Computed values

Calculations on Ni3Pd3Ti2 (space group P6_3/mmc) with PBE yield a magnetization M of 0.00 μ_B/atom.
With PBE, we obtain for Cd6S3Se2Te (space group P31m) an E_form of -0.58 eV/atom.
Calculations on an ultrathin sheet of MoTaS4 (in-plane ε_xx = ε_yy = +1.5%) with PBEsol yield an electronic density of states near the Fermi level (within about 0.2 eV) of 0.420 states/eV per atom.
Calculations on GaAlP2 (space group Cm) with r²SCAN (remark: doubtful) yield an electron effective mass m* of 0.35 mₑ.
Calculations on Ga3P2As (space group P3m1) with PBE yield a calculated smallest direct gap of 0.940 eV.
Calculations on SnMg2GeN4 (space group Pc) with mBJ yield a direction-averaged hole mass m_h (harmonic mean) of 0.783 mₑ.
Calculations on PbSi2N4 (space group I-42d) with PBE yield a calculated E_gap of 0.80 eV.
With rev-vdW-DF2, we obtain for Sn4Si4C5Ge3 (space group P3m1) (pressure: 3 GPa) a ΔV/V of -3.420 %.
Calculations on VGaAg2Te4 (space group I-4) (uniaxial strain ∥ [001]: +2%) with BLYP yield a calculated E_gap of 0.27 eV.
Calculations on WS2 (space group P6_3/mmc) (+1.5% (0001) biaxial strain) with HSE06 yield a calculated E_gap of 1.41 eV. In the lab, unstrained WS2 (2H, P63/mmc) shows a band gap of 1.3 eV (bulk).
Calculations on ScB3O6 (space group C2) with PBE yield a K_0 of 85 GPa.
With PBEsol, we obtain for HfWO5 (space group Pmn21) (+1% biaxial strain in the (010) plane) a strain energy of 3.213 meV/atom and a mean in-plane stress (negative in compression) of 3.857 GPa.